r²SCAN gives a Ge dangling bond (backed by two Ge and one O) near the interface of Al2O3 on Ge(001) (0.3 Å into the Ge from interface 2, the lower (001) face of Ge against Al2O3, total charge 0, reaction: Ge-H + H′2 → Ge-H′ + HH′) (remark: one path at one site in one model; not checked against measurements) an energy of the initial state relative to the neutral passivated site alone and H2 in the gas of 0.29 eV and an energy of the final state relative to the neutral passivated site alone and H2 in the gas of 0.29 eV. RPBE gives the dangling orbital on arsenic coordinated by two Ga and one Al in the vicinity of the interface that Al2O3 forms with the As-terminated (001) surface of GaAs (1.0 Å into the GaAs from interface 2, the lower As-terminated (001) face of GaAs against Al2O3, total charge 0, reaction: As-H + H′2 → As-H′ + HH′) (remark: one path at one site in one model; not checked against measurements) an energy of the initial state relative to the neutral passivated site alone and H2 in the gas of 0.76 eV, an energy of the transition state relative to the neutral passivated site alone and H2 in the gas of 2.25 eV and an energy of the final state relative to the neutral passivated site alone and H2 in the gas of 0.59 eV.